HfZrMo2Ge2 [I4mm, No. 107] was studied in MACE-MPA-0 (machine-learned potential), where its average volume per atom equals 17.6 Å³ per atom.
TaNb5AsP5 [Imm2] was studied in r2SCAN+SOC (remark: doubtful: it includes the strain energy of another functional's geometry), where its heat of formation equals -1.04 eV/atom.
Within DFT (PBEsol), HfZrMoZn [P4mm, No. 99] is found to have a lowest zone-centre optic mode frequency (negative when imaginary) of 97.07 cm⁻¹, a phonon resistivity ρph perpendicular to c at T = 300 K of 25.16 μΩ·cm, a phonon-limited electrical resistivity ρc at 300 K of 39.36 μΩ·cm, a total EPC strength λ of 0.622 and a mean free path of electrons at 300 K of 3.803 nm.
Within DFT (PBEsol), Ta2Pb [I4/mmm, No. 139] ((110)-plane biaxial strain: -3.6%, cell clamped out of plane) is found to have a lowest zone-centre optic mode frequency (negative when imaginary) of 128.5 cm⁻¹.
Within RPA@r2SCAN, TaCu3 [Fm-3m, No. 225] is found to have a heat of formation of 0.14 eV/atom.
Within MACE-MPA-0 (machine-learned potential), ScBi2InO6 [R3, No. 146] is found to have a Hill shear modulus of 37.07 GPa, an isotropic Young's modulus in the Voigt–Reuss–Hill (VRH) scheme of 96.90 GPa, an elastic stiffness c11 of 163.8 GPa, an elastic stiffness c12 of 87.79 GPa, an elastic stiffness c13 of 39.63 GPa and an elastic stiffness c33 of 118.1 GPa.
Within HISS, NiAg3In2 [P-3m1, No. 164] (remark: without LO-TO splitting) is found to have an ω_max(Γ) of 163 cm⁻¹.
Within PET-OMat-S (machine-learned potential), SrAg5 [F-43m, No. 216] (with the lattice vectors of CaAg5) is found to have a lowest zone-centre optic mode frequency (negative when imaginary) of 54.81 cm⁻¹.